DFT results

Calculations on a surface O atom (bonded to Hf, and to Hf of the adsorbate; accepting an H bond from O; level with the adsorbate-free surface's top heavy atom) beside the adsorbed product of the step O-Hf(NMe2)3* + O → O-Hf(NMe2)2(NMeCH2)* + OH (earlier: Hf(NMe2)4 binds at O-H and loses NMe2 as HNMe2) on hydroxylated monoclinic HfO$_2$($\bar{1}$11) surface (2.3 terminal OH/nm², 2.3 bridging OH/nm²) (surface concentration Γ = 0.76 nm⁻²) with r2SCAN+rVV10 (remark: the product may have lower forms) yield a bond length d(O-Hf) of 2.05 Å, an O–Hf bond length to the adsorbate of 1.93 Å and an accepted H-bond length (H···acceptor, O donor) of 1.90 Å.